DFT-PBEsol predicts that Ti diffusion along the Σ3(112)[1-10] symmetric tilt GB in bcc Mo (remark: the same calculation in r2SCAN missed its lab check) has an energy of substitutional Ti relative to the lowest-energy Ti configuration there of 0.00 eV and a relative energy of the substitutional Ti–vacancy pair on Mo sites, referenced to the most stable Ti state there of 2.70 eV.